DFT results

ZnLu2O4 in No. 12 was studied in r²SCAN, where its B_0 equals 138 GPa.
Within r²SCAN, ordered Cd0.5Zn0.5GeP2 in No. 82 is found to have a B_0 of 79 GPa.
brannerite-type magnesium metavanadate was studied in r²SCAN+rVV10, where its B_0 equals 46 GPa.
Within r²SCAN, Al5Rh2Sr in No. 71 is found to have a B_0 of 76 GPa.
RuSrF6 in No. 2 was studied in r²SCAN, where its B_0 equals 51 GPa.
Within r²SCAN+rVV10, C2HN3PbS in Pbca is found to have a B_0 of 19 GPa.
Y2CoRuAl in Imm2 was studied in r²SCAN, where its B_0 equals 94 GPa.
Within r²SCAN, Nb3Ti3Si4 in No. 38 is found to have a B_0 of 182 GPa.
Ni8HfY3 in No. 160 was studied in r²SCAN, where its B_0 equals 142 GPa.
Within r²SCAN, AuAgSr2O4 in No. 12 is found to have a B_0 of 93 GPa.
Within r²SCAN, LaCu2Si2 in I4/mmm is found to have a B_0 of 113 GPa.
Within r²SCAN, K2Hg2SO3Cl4 in No. 11 is found to have a B_0 of 22 GPa.
LaAl2Si2 in P-3m1 was studied in r²SCAN, where its B_0 equals 77 GPa.
Within r²SCAN, InZn8Au6 in No. 148 is found to have a B_0 of 105 GPa.
AgSr2N in No. 63 was studied in r²SCAN, where its B_0 equals 44 GPa.
Within r²SCAN, ErLaS3 in No. 11 is found to have a B_0 of 80 GPa.
TaBiCa2O6 in No. 36 was studied in r²SCAN, where its B_0 equals 61 GPa.
Within r²SCAN+rVV10, LuSeI in No. 59 is found to have a B_0 of 22 GPa.
Within r²SCAN+rVV10, Bi3Ca2Sr3 in No. 193 is found to have a B_0 of 34 GPa.
Within r²SCAN+rVV10, Bi2Sb3 in No. 8 is found to have a B_0 of 38 GPa.
RbBrCl2 in R-3m was studied in r²SCAN+rVV10, where its B_0 equals 17 GPa.
SnLa4Se3 in No. 139 was studied in r²SCAN+rVV10, where its B_0 equals 66 GPa.
Within r²SCAN, TiRh4Al5 in P4/mmm is found to have a B_0 of 180 GPa.
V3As2O9 in No. 100 was studied in r²SCAN+U+rVV10, where its B_0 equals 58 GPa.